First-principles data

gaseous SnI3⁻ (singlet, anion of: tin triiodide) was studied in ωB97X-D3(BJ), where its Sn-I distance (center to ligand) equals 2.782 Å and its I-Sn-I angle equals 97 degrees.